Calculated properties

Within HISS, Pb substituting for In in La4InTe3 (I4/mmm) (1 in 4) is found to have an average DOS within approximately ±0.4 eV of the Fermi level of 0.326 states/eV per atom. Cr_Fe in Heusler GaCo₂Fe (25% Cr doping) was studied in MS-PBEl, where its average DOS within approximately ±0.4 eV of the Fermi level equals 0.419 states/eV per atom, its DOS spin polarization near E_F equals 37.62 %, its M_tot per cell equals 18.02 Bohr magnetons and its maximum atom-resolved spin moment equals 2.786 Bohr magnetons. In₃GaN₃As (Pm) was studied in DFT-LDA, where its average DOS within approximately ±0.4 eV of the Fermi level equals 0.099 states/eV per atom. Sn_Nb in NbTa₄TiC₆ (Pmm2) (1 in every 4 substituted) was studied in HSE, where its average DOS within approximately ±0.4 eV of the Fermi level equals 0.256 states/eV per atom. Pb_Ga in SnAl₃Ga₂Sr₅ (P6̄m2) (1 in every 6 substituted) was studied in r²SCAN, where its average DOS within approximately ±0.4 eV of the Fermi level equals 0.308 states/eV per atom. Within HSE12, NiYGe (Pnma) is found to have an average DOS within approximately ±0.4 eV of the Fermi level of 0.378 states/eV per atom. W_Ir in L12 Ir₃Ti (16.7% W doping) was studied in WC, where its average DOS within approximately ±0.4 eV of the Fermi level equals 0.827 states/eV per atom. Ta substituting for Hf in Hf2Cr3Mn (R-3m) (1 in 8) was studied in r2SCAN-L, where its average DOS within approximately ±0.4 eV of the Fermi level equals 0.870 states/eV per atom. Ni_Cu in L12 ZnCu₃ (1 in every 24 substituted) was studied in BEEF-vdW, where its average DOS within approximately ±0.4 eV of the Fermi level equals 0.296 states/eV per atom. Ru9Ir5 (P3m1) was studied in GGA-PBEsol, where its average DOS within approximately ±0.4 eV of the Fermi level equals 0.868 states/eV per atom. Within HLE17, ZnTi₄Ge₇ (I4̄m2) is found to have an average DOS within approximately ±0.4 eV of the Fermi level of 0.460 states/eV per atom. Bi₄U₃Y (Pm3̄m) was studied in GGA-PBEsol, where its average DOS within approximately ±0.4 eV of the Fermi level equals 2.732 states/eV per atom, its DOS spin polarization near E_F equals 87.00 %, its maximum atom-resolved spin moment equals 2.381 Bohr magnetons and its enthalpy of mixing ΔH_mix from the Fm3̄m end members UBi and YBi equals 7.505 meV/atom. AlFe₃Hf₂ (P6₃/mmc) was studied in r²SCAN, where its average DOS within approximately ±0.4 eV of the Fermi level equals 0.603 states/eV per atom, its DOS spin polarization near E_F equals -11.76 % and its maximum atom-resolved spin moment equals 2.102 Bohr magnetons. Within r²SCAN, C substituting for N (next to 2 Mg, 3 Nb and 1 Sc) in MgScNb2N4 (P2/m) (1 in 16) (remark: doubtful: the cells may differ in a second way, such as a distortion that only some of them made, so their differences needn't come from the stated change) is found to have an average DOS within approximately ±0.4 eV of the Fermi level of 0.185 states/eV per atom. AlIn₃N₂As₂ (Pm) was studied in DFT-LDA, where its average DOS within approximately ±0.4 eV of the Fermi level equals 0.124 states/eV per atom. Pt₅Se₂S₂ (Pc) was studied in r2SCAN+SOC, where its average DOS within approximately ±0.4 eV of the Fermi level equals 0.296 states/eV per atom. Within vdW-DF, CoTi₃ (C2/m) is found to have an average DOS within approximately ±0.4 eV of the Fermi level of 1.290 states/eV per atom. Within BEEF-vdW, Cu₁₂Ca (C2/m) is found to have an average DOS within approximately ±0.4 eV of the Fermi level of 0.306 states/eV per atom. Within GGA-PBEsol, CoNiIn6 (Pmn21) (remark: doubtful: the average over energy may be far from the value at the Fermi level itself, and can even change the other way) is found to have an average DOS within approximately ±0.4 eV of the Fermi level of 0.469 states/eV per atom. Sr_Ca in Ir₂CaBaN₂ (P4̄m2) (1 in every 4 substituted) was studied in HSE, where its average DOS within approximately ±0.4 eV of the Fermi level equals 0.206 states/eV per atom. Within r²SCAN, Pd_Mg× (next to 7 Mg and 7 Pd) in Pd₃Mg₄ (R3̄) (28 atoms/cell) is found to have an average DOS within approximately ±0.4 eV of the Fermi level of 0.377 states/eV per atom. Within GGA-PBEsol, Ta substituting for Ge in MnCo2Ge (Fm-3m) (12.5% Ta) is found to have an average DOS within approximately ±0.4 eV of the Fermi level of 0.412 states/eV per atom, a DOS spin polarization near E_F of 53.25 %, a M_tot per cell of 41 Bohr magnetons and a maximum atom-resolved spin moment of 3.134 Bohr magnetons. Within vdW-DF-C09, BaLaAgO4 (I4mm) is found to have an average DOS within approximately ±0.4 eV of the Fermi level of 0.233 states/eV per atom. Within GFN1-xTB (tight binding), Ge_C (site 1 of 2) in Si₆C (R3m) (1 in every 8 substituted) is found to have an average DOS within approximately ±0.4 eV of the Fermi level of 0.101 states/eV per atom.